DFT results

formula & space group & method & ρ × λ (worst axis) [×10⁻¹⁶ Ω m²] \\
\hline
Ca3Au8Bi & R3m & DFT (r2SCAN) & 41.9 \\